First-principles data

When Ti substituting for Ru at the Σ3 (112)[1-10] symmetric tilt grain boundary in CsCl-type RuAl (1.15 solute atoms per nm²) is calculated with DFT (PBEsol) (remark: not checked against measurements), the segregation energy at the most favourable site relative to the corresponding bulk RuAl site, negative if bound is -0.84 eV.